| compound | space group | case | theory | remark | E_f [eV per atom] |
|---|---|---|---|---|---|
| Zr3Ti3CN2 | P31m | 1 + 1 superlattice | HSE06 hybrid DFT | doubtful | -1.1 |
| cubic AsTe | Fm-3m | - | HSE06 hybrid DFT | doubtful: it includes the strain energy of another functional's geometry | 0.2 |
| CNbSe2Ta | - | sheet | r2SCAN+D3(BJ) | - | -0.9 |
| rhombohedral Cu2Pt3 | R-3m | - | rMS-RPBEl | doubtful: it includes the strain energy of another functional's geometry | -0.1 |